r2SCAN predicts that Fe5Co in Cmmm has a total magnetic moment per atom of 2.5 Bohr magnetons per atom.
r²SCAN+U gives monoclinic Ca2FeTeO6 in P21/c a total magnetic moment per atom of 0.0 Bohr magnetons per atom.
r2SCAN gives TiWB in Fmmm a total magnetic moment per atom of 0.0 Bohr magnetons per atom.
r2SCAN predicts that hexagonal Pr2Ni12Si7 in P-6 (remark: 4f moments left out) has a total magnetic moment per atom of 0.0 Bohr magnetons per atom.